DFT results

With ωB97M-V//ωB97X-D3(BJ), we obtain for gaseous InH(NH3) (name: amminehydridoindium) a lowest-energy spin multiplicity of 1. Calculations on gaseous Ta(NtBu)Cl (name: (tert-butylimido)chlorotantalum) with ωB97M-V//ωB97X-D3(BJ) (remark: spin-contaminated) yield a lowest-energy spin multiplicity of 1.